Formula, Theory, Binding energy [meV/Å²], Spacing [Å], Interface dipole [eV]
YOI/InSe vdW heterojunction, r²SCAN+rVV10, 10.7, 3.71, -0.0760